First-principles data

tetragonal NbCoNiSi2 (space group I-4m2) | PET-OMat-S (machine-learned potential) | K_0: 193 GPa
tetragonal In2BP3 (space group I-4m2) | rev-vdW-DF2 | K_0: 78 GPa
cubic Y3ScO (space group Pm-3m) | r²SCAN | K_0: 68 GPa
orthorhombic ordered ZnS0.8Te0.2 (space group Imm2) | Stillinger-Weber (force field) | K_0: 90 GPa
orthorhombic Sr3Mg3N2Sb2 (space group Fmmm) | PBEsol | K_0: 62 GPa
CuHg2ScTe4 (space group Cm) | PBEsol | K_0: 41 GPa
trigonal CaInFeF6 (space group P312) | PBEsol | K_0: 29 GPa
Sb2CrO2S3 (space group I4/mmm) | SevenNet-0 (machine-learned potential) | K_0: 69 GPa
tetragonal LaAgO (space group P4/nmm) | HISS | K_0: 59 GPa
trigonal WTaNb2C2 (space group P3m1) | PBEsol | K_0: 265 GPa
monoclinic MgZn2C3N6 (space group C2/m) | PBEsol | K_0: 115 GPa
monoclinic Hg2MgZn3S6 (space group Cm) | PBEsol | K_0: 67 GPa
rhombohedral Y2IrNi3 (space group R-3m) | PET-OMat-S (machine-learned potential) | K_0: 133 GPa
monoclinic Ca4TeSI2 (space group P2/m) | PBEsol | K_0: 35 GPa
orthorhombic AuAgCu (space group Imm2) | SevenNet-l3i5 (machine-learned potential) (remark: doubtful: it relaxed to a cell whose proportions differ from the given one's by over 8%) | K_0: 119 GPa
orthorhombic Y3BiO7 (space group Cmcm) | SevenNet-0 (machine-learned potential) | K_0: 142 GPa